Crystal, Space group, System, Theory, Remark, Result
bare Mo(110), -, "gain peak (mostly the C-H stretch of CH3 bonded to C; the higher in wavenumber of 2 such) in the infrared difference spectrum (after less before, reacting groups only, field normal to the surface, 20 cm-1 line width) of the step SiH3(NiPr2) → SiH3* + NiPr2*, 1.1 nm² cell", r2SCAN+rVV10, such values missed their lab check in r2SCAN+rVV10; the product may have lower forms, harmonic frequency 3059 cm-1
cubic ZrC, "Fm-3m, No. 225", "in tension along [100], other stresses relaxed", RPBE, -, true stress in tension at 1% strain 3.76 GPa; true stress in tension at 2.5% strain 8.69 GPa; true stress in tension at 5% strain 15.2 GPa; true stress in tension at 7.5% strain 19.9 GPa